gaseous GeHEt, name: ethylhydridogermanium / binary-encounter-Bethe (BEB) theory on Hartree-Fock orbitals with an ωB97M-V threshold (remark: not checked against measurements) / electron-impact ionization rate coefficient (Maxwellian electrons, kT = 2 eV) 5.4e-16 m³/s / electron-impact ionization rate coefficient (Maxwellian electrons, kT = 3 eV) 3.4e-15 m³/s / electron-impact ionization rate coefficient (Maxwellian electrons, kT = 5 eV) 1.8e-14 m³/s / electron-impact ionization rate coefficient (Maxwellian electrons, kT = 10 eV) 8.1e-14 m³/s